Simulation summary

Rh2CoAl in Fm-3m, No. 225 by r²SCAN => enthalpy of formation -0.5 eV per atom